Simulation summary

According to HSE, Os on W's site in free-standing monolayer 2H-WSe2 has a most stable charge with Fermi level in mid gap of 0.00 e, a highest stable charge of 1 e and a lowest stable charge of -1 e.
At the ωB97M-V//ωB97X-D3(BJ) level, gaseous TaF⁺ (quartet, cation of: tantalum monofluoride) (remark: the doublet is spin-contaminated, so the true gap may differ much) shows an electronic energy of the doublet relative to the quartet of 0.29 eV.
According to r2SCAN+rVV10, Ca-substituted polar orthorhombic ZrO₂ with Ca on 3.12% of cation sites and 1.56% of the O sites vacant to compensate it ((111) film, -1% biaxial strain, one Zr₃₁CaO₆₃ SQS) has a volume per cation site of 33.70 Å³, a mean polar displacement of the anions from their fluorite sites of 0.282 Å and a mean in-plane stress (positive if tensile) of -3.6 GPa.
According to PBEsol + Landauer transport, Mn substituting for Al at the Σ3 (112)[1-10] symmetric tilt grain boundary in CsCl-type RuAl (4.59 solute atoms per nm²) (remark: the same calculation in r2SCAN missed its lab check on pure metals' clean boundaries; what a magnetic solute adds depends strongly on the functional; may not be converged) has a specific resistance of one spin channel alone (spin up) of 2.71 fΩ m² and a specific resistance of one spin channel alone (spin down) of 1.85 fΩ m².
According to ωB97M-V//r2SCAN+rVV10, the reaction O-H* + Hf(NMe2)4 → O-Hf(NMe2)3* + HNMe2 (Hf(NMe2)4 = tetrakis(dimethylamido)hafnium) at a full inhibitor layer of (dimethylamino)trimethylsilane (bound by SiMe3(NMe2) + H* → SiC3H9* + C2H7N; 3.9 per nm²) on non-crystalline Ta₂O₅ with 4.7 surface OH groups per square nanometer (1.27 nm² periodic slab model) (remark: not checked against measurements; from a constrained structure, not a true saddle; one patch of a glass that a learned potential made; the slab has a lower form) has a transition-state energy (relative to the separated reactants) of 4.30 eV and an activation barrier (from the adsorbed state) of 5.11 eV.
At the r²SCAN level, an O atom (neighbours Ga at 1.85 Å (which has 4 O), Ga at 1.88 Å (3 O), Zn at 2.01 Å (5 O); 2.78 Å from the defect) at an O vacancy (charge 0; the missing O was bonded to 1 In, 1 Ga and 1 Zn; nearest metals Ga at 1.4 Å, In at 1.8 Å, Zn at 2.5 Å, In at 3.5 Å and In at 3.5 Å) in amorphous In-Ga-Zn-O (In:Ga:Zn = 1:1:4) (remark: not checked against measurements; a learned potential made the glass; with the core hole its sign may differ) shows an initial-state O 1s binding-energy shift (relative to its element's mean in the defect-free film) of -0.30 eV and an initial-state O 1s binding-energy shift (relative to the same atom without the defect) of -0.30 eV.
At the transition-state theory on RPBE with r2SCAN+rVV10's prefactor level, a single Ir adatom at an A step (with a square microfacet) of Cu(111) (remark: the same calculation in r2SCAN+rVV10 missed its lab check on barriers; the adatom is metastable, as it's lower once it enters or rearranges the surface) shows a rate per path of descending the step by a hop (25 °C) of 4.2e-08 s⁻¹, a rate per path of descending the step by a hop (100 °C) of 0.00040 s⁻¹, a rate per path of descending the step by a hop (250 °C) of 14 s⁻¹ and a rate per path of descending the step by a hop (400 °C) of 4700 s⁻¹.
According to PBE0-D3(BJ)//ωB97X-D3(BJ), gaseous RuF2⁺ (quartet, cation of: ruthenium difluoride) has an electronic energy of the sextet relative to the quartet of 0.23 eV.